α-Ta5Si3 in I4/mcm; PBEsol + spin-orbit coupling; electron phonon coupling lambda: 0.34; three lowest branches share of lambda: 14 %; superconducting temperature: 0.00 K; superconducting temperature anisotropic: 0.00 K; Sommerfeld coefficient with phonon enhancement: 9.6 mJ/(K² mol of formula units); states of both spins at Fermi level: 0.38 per eV per atom
Nb2W3Mo2 in R-3m, rhombohedral; r2SCAN meta-GGA; electron phonon coupling lambda: 0.23; three lowest branches share of lambda: 18 %; superconducting temperature: 0.00 K; superconducting temperature anisotropic: 0.00 K; Sommerfeld coefficient with phonon enhancement: 8.7 mJ/(K² mol of formula units); states of both spins at Fermi level: 0.43 per eV per atom
epsilon-Ag3Sn; r2SCAN meta-GGA; electron phonon coupling lambda: 0.35; three lowest branches share of lambda: 23 %; superconducting temperature: 0.00 K; superconducting temperature anisotropic: 0.00 K; Sommerfeld coefficient with phonon enhancement: 3.3 mJ/(K² mol of formula units); states of both spins at Fermi level: 0.26 per eV per atom; vs measured: superconducting temperature = 1.36 K
AlB2 in P6/mmm; r2SCAN meta-GGA; electron phonon coupling lambda: 0.48; three lowest branches share of lambda: 34 %; superconducting temperature: 2.7 K; superconducting temperature anisotropic: 4.2 K; superconducting temperature by McMillan's formula: 3.2 K; superconducting temperature by Allen and Dynes formula: 3.2 K
MgNiSi2 in P21/m, monoclinic; r2SCAN meta-GGA; electron phonon coupling lambda: 0.34; three lowest branches share of lambda: 29 %; superconducting temperature: 0.00 K; superconducting temperature anisotropic: 0.11 K; Sommerfeld coefficient with phonon enhancement: 3.6 mJ/(K² mol of formula units); states of both spins at Fermi level: 0.28 per eV per atom
Ca2SnGe2 in P4/mbm, tetragonal; PBEsol + spin-orbit coupling; electron phonon coupling lambda: 0.49; three lowest branches share of lambda: 18 %; superconducting temperature: 0.78 K; superconducting temperature anisotropic: 0.84 K; superconducting temperature by McMillan's formula: 0.90 K; superconducting temperature by Allen and Dynes formula: 0.92 K
Zr3NiO in Cmcm, orthorhombic; r2SCAN meta-GGA; electron phonon coupling lambda: 0.64; three lowest branches share of lambda: 35 %; superconducting temperature: 2.9 K; superconducting temperature anisotropic: 3.2 K; superconducting temperature by McMillan's formula: 3.3 K; superconducting temperature by Allen and Dynes formula: 3.4 K
GeSbTe3 in R3m, rhombohedral; PBEsol + spin-orbit coupling; electron phonon coupling lambda: 0.59; three lowest branches share of lambda: 39 %; superconducting temperature: 1.1 K; superconducting temperature anisotropic: 1.2 K; superconducting temperature by McMillan's formula: 1.3 K; superconducting temperature by Allen and Dynes formula: 1.4 K
Fe3Ge in Pm-3m, cubic; DFT (PBEsol); electron phonon coupling lambda (carriers by spin, minority): 0.67; transport electron phonon coupling (carriers by spin, minority): 0.65
NiAs-type scandium monotelluride in P63/mmc, hexagonal; PBEsol + spin-orbit coupling; electron phonon coupling lambda: 0.37; three lowest branches share of lambda: 46 %; superconducting temperature: 0.11 K; superconducting temperature anisotropic: 0.12 K; superconducting temperature by McMillan's formula: 0.13 K; superconducting temperature by Allen and Dynes formula: 0.14 K
LaRu2GeN in Cmcm, orthorhombic; r2SCAN meta-GGA; electron phonon coupling lambda: 0.39; three lowest branches share of lambda: 16 %; superconducting temperature: 0.33 K; superconducting temperature anisotropic: 0.38 K; superconducting temperature by McMillan's formula: 0.38 K; superconducting temperature by Allen and Dynes formula: 0.39 K
BaPt2Ga4 in Immm, orthorhombic; PBEsol + spin-orbit coupling; electron phonon coupling lambda: 0.36; three lowest branches share of lambda: 30 %; superconducting temperature: 0.00 K; superconducting temperature anisotropic: 0.00 K; Sommerfeld coefficient with phonon enhancement: 7.7 mJ/(K² mol of formula units); states of both spins at Fermi level: 0.35 per eV per atom
Hf2NbTe2 in I4/mmm, tetragonal; r2SCAN meta-GGA; electron phonon coupling lambda: 0.38; three lowest branches share of lambda: 27 %; superconducting temperature: 0.15 K; superconducting temperature anisotropic: 0.18 K; superconducting temperature by McMillan's formula: 0.18 K; superconducting temperature by Allen and Dynes formula: 0.19 K
YbIrIn5 in P4/mmm, tetragonal; r2SCAN meta-GGA; electron phonon coupling lambda: 0.25; three lowest branches share of lambda: 36 %; superconducting temperature: 0.00 K; superconducting temperature anisotropic: 0.00 K; Sommerfeld coefficient with phonon enhancement: 7.9 mJ/(K² mol of formula units); states of both spins at Fermi level: 0.38 per eV per atom
YNi3Al9 in R32, rhombohedral; r2SCAN meta-GGA; electron phonon coupling lambda: 0.13; three lowest branches share of lambda: 8 %; superconducting temperature: 0.00 K; superconducting temperature anisotropic: 0.00 K; Sommerfeld coefficient with phonon enhancement: 5.7 mJ/(K² mol of formula units); states of both spins at Fermi level: 0.16 per eV per atom
Ba2PtIrN2 in Pmmm, orthorhombic; PBEsol + spin-orbit coupling; electron phonon coupling lambda: 0.12; three lowest branches share of lambda: 25 %; superconducting temperature: 0.00 K; superconducting temperature anisotropic: 0.00 K; Sommerfeld coefficient with phonon enhancement: 4.7 mJ/(K² mol of formula units); states of both spins at Fermi level: 0.30 per eV per atom